First-principles data

* Ga9Zr2Y (space group P4/mmm), neutral interstitial C atom (C_i), 24 atoms per supercell, pure elements as reference: BEEF-vdW (remark: doubtful: it includes the strain energy of another functional's geometry) energy of formation 2.07 eV